{"compound": "C", "space_group": "Fd-3m", "system": "Cu substitutional, spin state with total moment 2 μB for defect charge -1 and 1 μB for defect charge -2", "method": "HISS", "remark": "this method missed its lab check", "E(1-/2-) - E_VBM [eV]": 4.36, "E_CBM - E(1-/2-) [eV]": 1.66}
{"compound": "CH₃NC(CH₃)O + O → CH₃C(O)NCH₂ + OH reaction with all species adsorbed on Ru(10-15)", "method": "harmonic transition-state theory on RPBE//rev-vdW-DF2", "lg(k_f/s⁻¹) at 200 °C, site-normalised, unit coverages": -8.7, "lg(k_f/s⁻¹) at 300 °C, site-normalised, unit coverages": -5.1, "lg(k_f/s⁻¹) at 400 °C, site-normalised, unit coverages": -2.5, "log10 of the reverse rate constant in s⁻¹ at 300 °C, per site at unit coverages": -1.9}
{"compound": "(Ga, Ta) co-doped monoclinic ZrO₂ (P21/c) with 3.12% Ga and 3.12% Ta on the cation sites", "system": "zero pressure, one Zr₃₀GaTaO₆₄ SQS", "method": "PBEsol", "remark": "not checked against measurements", "E − E_Pca2_1 [meV per formula unit]": -51.9}
{"compound": "Ni(001)/Pca2_1-Hf₀.₅Zr₀.₅O₂(001)/Ni(001) junction in short circuit", "system": "8-cation-layer film, cation-ordered, fcc Ni electrodes strained to the film's lattice, monodomain, sharp interfaces, polarization referenced to the cubic fluorite phase", "method": "r²SCAN+rVV10", "remark": "the same calculation in HSE06 missed its lab check", "electron barrier Φ_e at the interface with negative bound polarization charge [eV]": 2.05, "electron barrier height for polarization directed toward the interface [eV]": 2.21, "hole barrier Φ_h at the interface with negative bound polarization charge [eV]": 2.56, "φ_Bp at the interface where P points from the film into the electrode [eV]": 2.39}
{"compound": "m-HfO₂", "system": "substitutional Be on the Hf site, total magnetization (μB): 0 for q = 0, 1 for q = -1, metastable minimum for q = -1", "method": "HISS", "remark": "it has rearranged away from the named sites; the same atoms are lower as another defect; one charge is never the lowest (negative U)", "configuration-coordinate difference ΔQ between the q = 0 and q = -1 equilibrium geometries [amu^½ Å]": 6.12, "ΔR_max between charge states 0 and -1 [Å]": 0.88}
{"compound": "thermal atomic layer deposition of Mo₃Si from MoO₂Br₂, followed by SiCl₄ and then H₂, on the Si-terminated Mo₃Si(110) surface", "system": "doses: 10 Pa for 2 s then 100 Pa for 10 s then 100 Pa for 10 s, with 5 s purges", "method": "a mean-field microkinetic model on r²SCAN+rVV10//rev-vdW-DF2 (worse than guessing on published processes)", "remark": "this model missed its lab check; saturation is unsure, as dense layers rebuild the surface; self-limited growth, off the film's composition, with solid SiO2 favoured; the amount may depend on the film's assumed reach", "net Mo deposition per ALD cycle at 400 °C [atoms/nm²]": 1.9, "net Si deposition per ALD cycle at 400 °C [atoms/nm²]": 1.2}
{"compound": "gaseous WH2Cl4", "system": "name: tetrachlorodihydridotungsten", "method": "ωB97M-V//ωB97X-D3(BJ)", "Cl 3p character of the vertically ionized orbital [%]": 55, "H 1s character of the vertically ionized orbital [%]": 25, "W 5d character of the vertically ionized orbital [%]": 19, "√⟨r²⟩ of the orbital emptied upon vertical ionization [Å]": 2.1}
{"compound": "amorphous Si₃N₄ at surface coverages of 4.3 nm⁻² for NH₂ and 4.3 nm⁻² for NH", "system": "band of the symmetric N-H stretch of hydrogen-bonded NH2 bonded to Si (mixed with the antisymmetric N-H stretch of weakly hydrogen-bonded NH2 bonded to Si; one mode per cell), cell area 1.2 nm²", "method": "rev-vdW-DF2", "remark": "such values missed their lab check in r2SCAN+rVV10; one small patch, and a learned potential made the glass", "band position (harmonic approximation) [cm^-1]": 3408}